| crystal | symmetry | functional | result |
|---|---|---|---|
| Ta2ZrMoC4 | Pmmm | DFT (PBEsol) | formation energy per atom -0.6 eV/atom |
| BaSrH2N2 | Amm2 | DFT (r2SCAN) | computed band gap 1.3 eV |